Q: What does r2SCAN give for the (100) Li2WO4 surface (Fd-3m) (remark: may be polar)?
A: The specific surface energy is 2.79 J/m².

Q: What does r2SCAN give for the (0001) InGaTeO6 surface (P-31c)?
A: The specific surface energy is 1.28 J/m².

Task: estimate the r2SCAN result for the (010) Li2ZnSnSe2S2 surface (Pc).
Answer: specific surface energy 0.30 J/m²

Task: estimate the r²SCAN+rVV10 result for the (0001) NaLi11CuAu5Sn6 surface (P3m1).
Answer: specific surface energy 0.45 J/m²

Q: What does r²SCAN+U give for the (001) surface of Al3VO6 (P21/m) (another cut)?
A: The specific surface energy is 0.88 J/m².

Task: estimate the r2SCAN result for the (023) NbMoN3 surface (Cmcm).
Answer: specific surface energy 1.31 J/m²

Task: estimate the r2SCAN result for the (001) TiPt2Cd surface (I4/mmm).
Answer: specific surface energy 1.63 J/m²

Task: estimate the r²SCAN+rVV10 result for the (10-10) Ac2SbP surface (P63/mmc).
Answer: specific surface energy 0.86 J/m²